Formula  Space group  Case  Method  Result  lab value
Lu2IClBr4  No. 1  -  r2SCAN+D3(BJ)  density 5.017 g/cm³; mean distance to the nearest neighbour 2.710 Å; lattice constant a 6.840 Å; lattice constant b 6.952 Å; lattice constant c 6.991 Å; mean distance from the Lu site to its 6 nearest neighbours 2.754 Å  -
InAl3P2As2  No. 35  -  r2SCAN  density 3.696 g/cm³; mean distance to the nearest neighbour 2.429 Å; lattice constant a 8.017 Å; lattice constant b 8.041 Å; lattice constant c 5.680 Å; mean distance from the As site to its 4 nearest neighbours 2.487 Å  -
copper oxide (CuO)  No. 154  -  r2SCAN+D3(BJ)  density 7.199 g/cm³; mean distance to the nearest neighbour 1.956 Å; lattice constant a 2.957 Å; lattice constant c 7.268 Å; mean distance from the Cu site to its 2 nearest neighbours 1.956 Å  CuO (tenorite, C2/c): density 6.509 g/cm³ (299 K, X-ray density)
Cu3AlGa2S6  C2/m  -  HSE06  density 3.965 g/cm³; mean distance to the nearest neighbour 2.222 Å; lattice constant a 6.216 Å; lattice constant b 10.77 Å; lattice constant c 7.184 Å; β of the conventional cell 106.8 °  -
inverse spinel Cd2SnO4  No. 74  -  r2SCAN  density 6.905 g/cm³; mean distance to the nearest neighbour 2.113 Å; lattice constant a 6.411 Å; lattice constant b 6.457 Å; lattice constant c 9.470 Å; shortest distance from Sn to another atom 2.033 Å  -
AgBi2AsS2  No. 119  external pressure of 1 GPa  r2SCAN  density 6.715 g/cm³; mean distance to the nearest neighbour 2.671 Å; mean distance from the Bi site to its 4 nearest neighbours 2.795 Å  -
Pb2Ge2SeSTe2  No. 6  -  HSE06  density 6.671 g/cm³; lattice constant a 7.570 Å; lattice constant b 4.239 Å; lattice constant c 7.603 Å; β of the conventional cell 109.1 °; mean distance from the Ge site to its 6 nearest neighbours 2.969 Å  -
Au2Se2BrCl  No. 1  -  r2SCAN+D3(BJ)  density 6.859 g/cm³; mean distance to the nearest neighbour 2.382 Å; mean distance from Cl to its nearest neighbour 2.324 Å; mean distance from Br to its nearest neighbour 2.443 Å  -
Ti-Zn-In compound Ti3Zn2In  No. 123  -  r2SCAN  density 6.551 g/cm³; mean distance to the nearest neighbour 2.765 Å; lattice constant a 2.881 Å; lattice constant c 11.89 Å; mean distance from the Ti site to its 12 nearest neighbours 2.857 Å  -
zirconium titanium hafnium sulfide (ZrTiHfS6)  No. 8  -  r2SCAN+D3(BJ)  density 4.388 g/cm³; mean distance to the nearest neighbour 2.480 Å; lattice constant a 13.17 Å; lattice constant b 3.575 Å; lattice constant c 8.494 Å; β of the conventional cell 105.2 °  -
quaternary Heusler MnCoNiSn  -  (001) plane strained biaxially by +1%  r2SCAN  density 8.711 g/cm³; mean distance to the nearest neighbour 2.623 Å; shortest distance from Mn to its first shell of neighbours 2.623 Å; longest distance from Mn to its first shell of neighbours 2.623 Å; strain normal to the (001) plane -1.065 %  -
tungsten ruthenium vanadium carbide (WRu2VC4)  No. 25  -  r2SCAN  density 10.39 g/cm³; mean distance to the nearest neighbour 2.118 Å; lattice constant a 2.826 Å; lattice constant b 5.492 Å; lattice constant c 4.992 Å; mean distance from the Ru site to its 6 nearest neighbours 2.170 Å  -
MgCd2Zn3S6  Cm  -  HSE06  density 3.978 g/cm³; mean distance to the nearest neighbour 2.389 Å; lattice constant a 13.25 Å; lattice constant b 3.966 Å; lattice constant c 11.23 Å; β of the conventional cell 115.5 °  -
Cs2Rb4OTe2  No. 12  -  r2SCAN  density 4.135 g/cm³; mean distance to the nearest neighbour 3.000 Å; lattice constant a 13.83 Å; lattice constant b 8.029 Å; lattice constant c 6.360 Å; β of the conventional cell 92.24 °  -
titanium tantalum zinc carbide (TiTaZnC)  No. 160  -  r2SCAN  density 9.078 g/cm³; mean distance to the nearest neighbour 2.307 Å; lattice constant a 3.079 Å; lattice constant c 20.47 Å; mean distance from the Zn site to its 13 nearest neighbours 2.997 Å  -
lead tin sulfide (PbSn2S3)  No. 164  -  PBEsol  density 6.146 g/cm³; mean distance to the nearest neighbour 2.886 Å; lattice constant a 4.098 Å; lattice constant c 10.05 Å; mean distance from the S site to its 6 nearest neighbours 2.899 Å  -
Mg-Cd-In-Bi compound Mg3CdIn2Bi2  No. 69  -  r2SCAN  density 6.856 g/cm³; mean distance to the nearest neighbour 3.129 Å; lattice constant a 8.625 Å; lattice constant b 9.069 Å; lattice constant c 10.32 Å; mean distance from Mg to its 12 nearest neighbours 3.308 Å  -
Hf-Nb-In-Sn compound Hf4Nb4InSn  No. 65  -  r2SCAN  density 10.85 g/cm³; mean distance to the nearest neighbour 2.942 Å; lattice constant a 4.916 Å; lattice constant b 16.72 Å; lattice constant c 4.915 Å; mean distance from the Sn site to its 8 nearest neighbours 3.041 Å  -
lanthanum platinum phosphide (LaPt5P)  No. 123  -  r2SCAN  density 15.71 g/cm³; mean distance to the nearest neighbour 2.589 Å; lattice constant a 4.070 Å; lattice constant c 7.306 Å; mean distance from the Pt site to its first shell of neighbours 2.881 Å  -
SeO2  No. 43  -  r2SCAN  density 4.341 g/cm³; lattice constant a 8.026 Å; lattice constant b 9.976 Å; lattice constant c 4.242 Å; mean distance from the Se site to its 4 nearest neighbours 1.893 Å  SeO2 (selenolite, tetragonal, P42/mbc): density 4.161 g/cm³ (299 K, X-ray diffraction)
Ti-Zn-Ir compound TiZn2Ir  No. 123  -  PBEsol  density 10.90 g/cm³; mean distance to the nearest neighbour 2.600 Å; mean distance from Ir to its 12 nearest neighbours 2.722 Å; mean distance from Zn to its 12 nearest neighbours 2.722 Å  -
Ru-Ni compound RuNi3  No. 139  -  r2SCAN  density 10.27 g/cm³; mean distance to the nearest neighbour 2.509 Å; lattice constant a 3.548 Å; lattice constant c 7.120 Å; mean distance from the Ru site to its 12 nearest neighbours 2.512 Å  -
A15 V3Ir  No. 223  +1.5% uniaxial deformation along [001]  r2SCAN  density 10.56 g/cm³; mean distance to the nearest neighbour 2.448 Å; shortest distance from Ir to its first shell of neighbours 2.652 Å; longest distance from Ir to its first shell of neighbours 2.687 Å; mean transverse strain -0.323 %  -
BaRaTe6  P-4  -  PBEsol  density 6.939 g/cm³; mean distance to the nearest neighbour 3.101 Å; lattice constant a 7.943 Å; lattice constant c 4.282 Å; mean distance from Ra to its 14 nearest neighbours 3.817 Å; mean distance from Ba to its 14 nearest neighbours 3.781 Å  -